Calculated properties

DFT (PBEsol) gives BiCuSeO (P4/nmm, tetragonal) (under biaxial strain of +1.5% in the (001) plane, other dimensions fixed) an average distance from each atom to its closest neighbor of 2.417 angstrom, a shortest O nearest-neighbour distance of 2.338 angstrom and a longest O–neighbour distance in the first coordination sphere of 2.338 angstrom.